First-principles data

compound; symmetry; system; functional; result; expt.
WO2F; P4/mmm, tetragonal; no spin; r²SCAN+rVV10; "D_calc 6.82 g/cm³; energy of cohesion 6.09 eV atom⁻¹; DOS at EF 0.33 per eV per atom"; -
TlPaO4; I4_1/a, tetragonal; -; r²SCAN; "D_calc 10.24 g/cm³; formation energy ΔEcp relative to the most competing phases 21 meV per atom; energy of cohesion 5.85 eV atom⁻¹"; -
CsPbBrF2; P4mm, tetragonal; -; r²SCAN; "D_calc 5.11 g/cm³; energy of cohesion 3.60 eV atom⁻¹"; -
Ba3Si2O4Te3; R3m, rhombohedral; -; r²SCAN; "D_calc 4.94 g/cm³; formation energy ΔEcp relative to the most competing phases 150 meV per atom; energy of cohesion 5.22 eV atom⁻¹"; -
SrPd2Zn2; I4/mmm, tetragonal; -; r²SCAN; "D_calc 7.20 g/cm³; formation energy ΔEcp relative to the most competing phases 51 meV per atom; energy of cohesion 3.15 eV atom⁻¹; DOS at EF 0.31 per eV per atom"; -
PtBeSi; F-43m, cubic; -; r²SCAN; "D_calc 8.99 g/cm³; formation energy ΔEcp relative to the most competing phases 51 meV per atom; DOS at EF 0.36 per eV per atom"; -
NbMo5; Cmmm, orthorhombic; -; r²SCAN; "D_calc 9.91 g/cm³; formation energy ΔEcp relative to the most competing phases 27 meV per atom; energy of cohesion 5.80 eV atom⁻¹; DOS at EF 0.50 per eV per atom"; -
BaCu3TeS2; Ama2, orthorhombic; -; r²SCAN; "D_calc 5.62 g/cm³; formation energy ΔEcp relative to the most competing phases 37 meV per atom; energy of cohesion 3.92 eV atom⁻¹; DOS at EF 0.45 per eV per atom"; -
Sr(N3)2; I4_1/amd, tetragonal; -; r²SCAN; "D_calc 2.60 g/cm³; energy of cohesion 4.48 eV atom⁻¹"; Sr(N3)2 (Fddd): density 2.73 g/cm³
La4PdTl12; P4/mmm, tetragonal; -; r²SCAN; "D_calc 10.90 g/cm³; formation energy ΔEcp relative to the most competing phases 31 meV per atom; energy of cohesion 3.04 eV atom⁻¹; DOS at EF 0.49 per eV per atom"; -
RbLiZnS2; I-4m2, tetragonal; -; r²SCAN; "D_calc 3.41 g/cm³; formation energy ΔEcp relative to the most competing phases -39 meV per atom; energy of cohesion 3.27 eV atom⁻¹"; -
SrMgF4; Cmcm, orthorhombic; -; r²SCAN; "D_calc 3.85 g/cm³; formation energy ΔEcp relative to the most competing phases 54 meV per atom; energy of cohesion 5.15 eV atom⁻¹"; density 3.9 g/cm³ (X-ray density, X-ray powder diffraction)